{"compound": "ordered In0.25Ga0.5Al0.25P", "space_group": "C2", "method": "SevenNet-l3i5 (machine-learned potential)", "volume [Å³/atom]": 22.1}
{"compound": "ordered Sr0.5Ca0.5S0.5Te0.5", "space_group": "R3m", "system": "neutral Sr-on-Ca antisite, 28-atom cell, from the pure elements", "method": "r2SCAN+D4", "remark": "doubtful: it includes the strain energy of another functional's geometry", "defect formation energy [eV]": -0.12}
{"compound": "In4TeSeS2", "space_group": "Pm", "system": "sheet, 2 layers", "method": "DFT-LDA", "remark": "doubtful", "hole mass (harmonic mean over directions) [m_e]": 2.743}
{"compound": "Hf2SnSiO8", "space_group": "P-1", "method": "DFT (PBEsol)", "energy of formation [eV/atom]": -2.80}